Simulation summary

Task: estimate the SevenNet-0 (machine-learned potential) result for Rb2AgCl in Cmcm (on the lattice of Cs2AgCl).
Answer: modulus of rigidity (Hill average) 5.81 GPa, modulus of elasticity (Hill average) 14.22 GPa, Poisson's ratio (Voigt–Reuss–Hill average) 0.223, speed of sound (longitudinal, polycrystalline) 2.424 km/s, polycrystalline transverse sound velocity 1.448 km/s and Debye characteristic temperature from elastic data 132.2 K

Q: What does MACE-MPA-0 (machine-learned potential) give for Al1 Cr3 Mo4 Nb8 in Pm-3m?
A: The modulus of rigidity (Hill average) is 61.38 GPa, the modulus of elasticity (Hill average) is 168.6 GPa, the c11 is 367.0 GPa, the c12 is 148.5 GPa, the c44 is 40.87 GPa and the Poisson's ratio (Voigt–Reuss–Hill average) is 0.373.

Task: estimate the MACE-MPA-0 (machine-learned potential) result for Cu4 Lu1 Y1 Zr6 in I4mm.
Answer: modulus of rigidity (Hill average) 41.09 GPa, modulus of elasticity (Hill average) 106.2 GPa, c11 136.1 GPa, c12 58.06 GPa, c13 67.95 GPa and c33 107.3 GPa

Q: What does SevenNet-l3i5 (machine-learned potential) give for Co4 Ni3 Ru1 in C2/m?
A: The modulus of rigidity (Hill average) is 95.55 GPa, the modulus of elasticity (Hill average) is 251.2 GPa, the Poisson's ratio (Voigt–Reuss–Hill average) is 0.315, the speed of sound (longitudinal, polycrystalline) is 6.072 km/s, the polycrystalline transverse sound velocity is 3.159 km/s and the Debye characteristic temperature from elastic data is 471.5 K.

Q: What does GFN1-xTB (tight binding) give for Pt1 Rh6 in C2/m?
A: The modulus of rigidity (Hill average) is 64.73 GPa, the modulus of elasticity (Hill average) is 173.3 GPa, the Poisson's ratio (Voigt–Reuss–Hill average) is 0.339, the speed of sound (longitudinal, polycrystalline) is 4.508 km/s, the polycrystalline transverse sound velocity is 2.226 km/s and the Debye characteristic temperature from elastic data is 303.4 K.

Q: What does PET-OMat-S (machine-learned potential) give for Ag1 Ga5 In1 in P4/mmm (remark: doubtful: it relaxed to a cell whose proportions differ from the given one's by over 8%)?
A: The modulus of rigidity (Hill average) is 5.09 GPa, the modulus of elasticity (Hill average) is 14.66 GPa, the c11 is 43.32 GPa, the c12 is 38.09 GPa, the c13 is 35.41 GPa and the c33 is 57.36 GPa.

Q: What does MACE-MPA-0 (machine-learned potential) give for AuCoS2 in C2/c?
A: The modulus of rigidity (Hill average) is 31.90 GPa, the modulus of elasticity (Hill average) is 85.56 GPa, the Poisson's ratio (Voigt–Reuss–Hill average) is 0.341, the speed of sound (longitudinal, polycrystalline) is 4.111 km/s, the polycrystalline transverse sound velocity is 2.020 km/s and the Debye characteristic temperature from elastic data is 262.7 K.

Q: What does EAM (force field) give for Al2 Cu1 Ni1 in Imm2 (remark: doubtful: it relaxed to a cell whose proportions differ from the given one's by over 8%)?
A: The modulus of rigidity (Hill average) is 22.45 GPa, the modulus of elasticity (Hill average) is 61.06 GPa, the Poisson's ratio (Voigt–Reuss–Hill average) is 0.360, the speed of sound (longitudinal, polycrystalline) is 4.440 km/s, the polycrystalline transverse sound velocity is 2.077 km/s and the Debye characteristic temperature from elastic data is 288.5 K.

Q: What does EAM (force field) give for Co2 Ni5 Pd5 in C2/m?
A: The modulus of rigidity (Hill average) is 51.16 GPa, the modulus of elasticity (Hill average) is 138.6 GPa, the Poisson's ratio (Voigt–Reuss–Hill average) is 0.355, the speed of sound (longitudinal, polycrystalline) is 4.724 km/s, the polycrystalline transverse sound velocity is 2.242 km/s and the Debye characteristic temperature from elastic data is 320.8 K.

Q: What does r2SCAN give for Ga1 Ni9 Sc2 in P4/mmm (remark: doubtful)?
A: The modulus of rigidity (Hill average) is 81.92 GPa, the modulus of elasticity (Hill average) is 212.3 GPa, the c11 is 249.4 GPa, the c12 is 126.0 GPa, the c13 is 144.2 GPa and the c33 is 233.7 GPa.

Q: What does PET-MAD-S 1.6 (machine-learned potential) give for Ca1 Pb2 Se4 Sr1 in P2/m?
A: The modulus of rigidity (Hill average) is 29.41 GPa, the modulus of elasticity (Hill average) is 73.31 GPa, the Poisson's ratio (Voigt–Reuss–Hill average) is 0.246, the speed of sound (longitudinal, polycrystalline) is 3.782 km/s, the polycrystalline transverse sound velocity is 2.195 km/s and the Debye characteristic temperature from elastic data is 235.6 K.

Task: estimate the SevenNet-l3i5 (machine-learned potential) result for La1 Sc1 Se3 in P2_1/m.
Answer: modulus of rigidity (Hill average) 20.20 GPa, modulus of elasticity (Hill average) 52.34 GPa, Poisson's ratio (Voigt–Reuss–Hill average) 0.296, speed of sound (longitudinal, polycrystalline) 3.707 km/s, polycrystalline transverse sound velocity 1.996 km/s and Debye characteristic temperature from elastic data 219.6 K

Task: estimate the PET-OMat-S (machine-learned potential) result for Co3 Ge3 Ru1 Si1 in R3.
Answer: modulus of rigidity (Hill average) 72.25 GPa, modulus of elasticity (Hill average) 188.3 GPa, c11 255.2 GPa, c12 116.0 GPa, c13 98.96 GPa and c33 295.9 GPa

Q: What does PET-MAD-S 1.6 (machine-learned potential) give for Nb3 Pt2 in I4/mmm?
A: The modulus of rigidity (Hill average) is 42.86 GPa, the modulus of elasticity (Hill average) is 118.7 GPa, the c11 is 198.7 GPa, the c12 is 178.5 GPa, the c13 is 139.0 GPa and the c33 is 226.2 GPa.

Q: What does PET-OMat-S (machine-learned potential) give for Au4 Bi4 Sr1 in I4/m?
A: The modulus of rigidity (Hill average) is 6.05 GPa, the modulus of elasticity (Hill average) is 17.18 GPa, the c11 is 41.36 GPa, the c12 is 27.53 GPa, the c13 is 32.37 GPa and the c33 is 73.16 GPa.

Q: What does SevenNet-0 (machine-learned potential) give for N1 O2 Zr6 in P-31m (in the unit cell of Zr6C2N)?
A: The modulus of rigidity (Hill average) is 52.25 GPa, the modulus of elasticity (Hill average) is 139.2 GPa, the c11 is 208.0 GPa, the c12 is 96.05 GPa, the c13 is 100.4 GPa and the c33 is 236.5 GPa.

Q: What does PET-OMat-S+D3(BJ) (machine-learned potential) give for As2 Ca1 Mg1 Rb2 in P-4m2?
A: The modulus of rigidity (Hill average) is 15.10 GPa, the modulus of elasticity (Hill average) is 37.87 GPa, the c11 is 54.55 GPa, the c12 is 11.14 GPa, the c13 is 14.60 GPa and the c33 is 41.91 GPa.

Q: What does SevenNet-0 (machine-learned potential) give for Ag1 Ga1 O1 S1 in Pc (ordered P1 structure with 50% unlike-atom pairs)?
A: The modulus of rigidity (Hill average) is 18.19 GPa, the modulus of elasticity (Hill average) is 49.31 GPa, the highest phonon frequency at q = 0 for the cell used in the calculation is 614.0 cm⁻¹, the energy relative to the I212121 ordering is 2.454 meV atom⁻¹, the Poisson's ratio (Voigt–Reuss–Hill average) is 0.355 and the speed of sound (longitudinal, polycrystalline) is 3.917 km/s.

Q: What does MACE-MPA-0 (machine-learned potential) give for Fe1 Ga1 Mn1 W1 in F-43m?
A: The modulus of rigidity (Hill average) is 84.69 GPa, the modulus of elasticity (Hill average) is 224.3 GPa, the c11 is 273.6 GPa, the c12 is 182.3 GPa, the c44 is 128.0 GPa and the Poisson's ratio (Voigt–Reuss–Hill average) is 0.324.

Q: What does SevenNet-l3i5 (machine-learned potential) give for Co4 Ni1 Ru1 in Amm2?
A: The modulus of rigidity (Hill average) is 79.33 GPa, the modulus of elasticity (Hill average) is 211.2 GPa, the Poisson's ratio (Voigt–Reuss–Hill average) is 0.331, the speed of sound (longitudinal, polycrystalline) is 5.669 km/s, the polycrystalline transverse sound velocity is 2.849 km/s and the Debye characteristic temperature from elastic data is 425.2 K.

Task: estimate the PBEsol result for LiVOsSn in F-43m (on the lattice of LiNbOsSn).
Answer: modulus of rigidity (Hill average) 41.58 GPa, modulus of elasticity (Hill average) 112.5 GPa, c11 181.0 GPa, c12 100.9 GPa and c44 42.64 GPa

Task: estimate the MACE-MPA-0 (machine-learned potential) result for Au2 Cu3 Ni1 Sn2 in Amm2.
Answer: modulus of rigidity (Hill average) 19.97 GPa, modulus of elasticity (Hill average) 56.29 GPa, Poisson's ratio (Voigt–Reuss–Hill average) 0.409, speed of sound (longitudinal, polycrystalline) 3.382 km/s, polycrystalline transverse sound velocity 1.327 km/s and Debye characteristic temperature from elastic data 177.3 K

Task: estimate the MACE-MPA-0 (machine-learned potential) result for O9 Si4 Sn1 in C2.
Answer: modulus of rigidity (Hill average) 55.04 GPa, modulus of elasticity (Hill average) 141.6 GPa, Poisson's ratio (Voigt–Reuss–Hill average) 0.286, speed of sound (longitudinal, polycrystalline) 6.886 km/s, polycrystalline transverse sound velocity 3.769 km/s and Debye characteristic temperature from elastic data 554.6 K

Q: What does EAM (force field) give for Co5 Fe7 Ni1 Pt1 in P4mm (remark: doubtful: it relaxed to a cell whose proportions differ from the given one's by over 8%)?
A: The modulus of rigidity (Hill average) is 68.27 GPa, the modulus of elasticity (Hill average) is 182.7 GPa, the c11 is 228.7 GPa, the c12 is 175.0 GPa, the c13 is 168.7 GPa and the c33 is 215.5 GPa.

Q: What does MACE-MPA-0 (machine-learned potential) give for NaScTe2 in R-3m?
A: The modulus of rigidity (Hill average) is 19.37 GPa, the modulus of elasticity (Hill average) is 47.73 GPa, the c11 is 65.85 GPa, the c12 is 15.88 GPa, the c13 is 16.29 GPa and the c33 is 43.10 GPa.

Task: estimate the PET-OMat-S (machine-learned potential) result for Bi1 Pt16 Sb1 in C2/m.
Answer: modulus of rigidity (Hill average) 21.78 GPa, modulus of elasticity (Hill average) 63.11 GPa, Poisson's ratio (Voigt–Reuss–Hill average) 0.449, speed of sound (longitudinal, polycrystalline) 3.473 km/s, polycrystalline transverse sound velocity 1.058 km/s and Debye characteristic temperature from elastic data 141.4 K

Q: What does r2SCAN give for copper(I) perrhenate in I4_1cd?
A: The modulus of rigidity (Hill average) is 10.60 GPa, the modulus of elasticity (Hill average) is 29.49 GPa, the c11 is 61.15 GPa, the c12 is 28.87 GPa and the c13 is 42.65 GPa.

Q: What does PET-OMat-S (machine-learned potential) give for Co3 Nb1 Te4 in P-43m?
A: The modulus of rigidity (Hill average) is 9.36 GPa, the modulus of elasticity (Hill average) is 25.86 GPa, the c11 is 49.68 GPa, the c12 is 29.35 GPa, the c44 is 8.87 GPa and the Poisson's ratio (Voigt–Reuss–Hill average) is 0.381.

Task: estimate the EAM (force field) result for Cu3 W1 in Pmmn (in the unit cell of WNi3) (remark: doubtful: it relaxed to a cell whose proportions differ from the given one's by over 8%).
Answer: modulus of rigidity (Hill average) 68.01 GPa, modulus of elasticity (Hill average) 184.0 GPa, Poisson's ratio (Voigt–Reuss–Hill average) 0.353, speed of sound (longitudinal, polycrystalline) 4.790 km/s, polycrystalline transverse sound velocity 2.283 km/s and Debye characteristic temperature from elastic data 334.8 K

Q: What does EAM (force field) give for Al1 Pd3 in Pm-3m?
A: The modulus of rigidity (Hill average) is 43.30 GPa, the modulus of elasticity (Hill average) is 118.7 GPa, the c11 is 188.6 GPa, the c12 is 135.0 GPa, the c44 is 59.71 GPa and the Poisson's ratio (Voigt–Reuss–Hill average) is 0.371.

Q: What does SevenNet-l3i5 (machine-learned potential) give for As3 In7 P4 in R3m (ordered R3m structure with 29% unlike-atom pairs)?
A: The modulus of rigidity (Hill average) is 27.50 GPa, the modulus of elasticity (Hill average) is 70.36 GPa, the c11 is 91.94 GPa, the c12 is 35.20 GPa, the c13 is 30.78 GPa and the c33 is 100.8 GPa.

Task: estimate the PET-OMat-S (machine-learned potential) result for Mn5 Ti4 Y1 in P4/mmm.
Answer: modulus of rigidity (Hill average) 42.09 GPa, modulus of elasticity (Hill average) 109.8 GPa, c11 184.2 GPa, c12 57.59 GPa, c13 64.01 GPa and c33 120.1 GPa